{"compound": "TaV2", "space_group": "P63/mmc, no. 194", "system": "(10-10)-oriented surface, 13.1 Å thick", "method": "DFT-r2SCAN", "electron work function [eV]": 4.1}
{"compound": "V3Cr2Ru", "space_group": "P4/mmm, no. 123", "system": "(101)-oriented surface, 8.3 Å thick", "method": "r2SCAN+rVV10", "electron work function [eV]": 3.9}
{"compound": "Ca3Ga4Al2", "space_group": "C2/m", "system": "(010) surface, 6.6 Å film", "method": "DFT (LDA)", "electron work function [eV]": 3.8}
{"compound": "Zr4CoPd", "space_group": "P4/mcc", "system": "(101) surface, 8.3 Å film", "method": "optPBE-vdW", "electron work function [eV]": 3.7}